Calculated properties

r2SCAN meta-GGA gives a sodium-on-zinc substitution (Na_Zn) in ZnO (defect charge of -1) (remark: such values missed their lab check, which had only other elements) a ΔEB(Zn 2p) relative to the perfect crystal (initial state, mean of 8 atoms 3.2 Å from the defect centre) of -0.49 eV and a ΔEB(Zn 2p) relative to the perfect crystal (initial state, mean of 4 atoms 3.3 Å from the defect centre) of -0.51 eV.
r2SCAN meta-GGA predicts that the tin–vacancy complex (Sn_Ga–V_Zn) in InGaZnO₄ [P2/m] (row-ordered Ga/Zn, charge state -1) (remark: such values missed their lab check, which had only other elements) has a Zn 2p binding energy shift relative to defect-free bulk in the initial-state approximation (single atom 4.3 Å from the defect centre) of -0.49 eV and a Ga 2p binding energy shift relative to defect-free bulk in the initial-state approximation (single atom 4.3 Å from the defect centre) of -0.54 eV.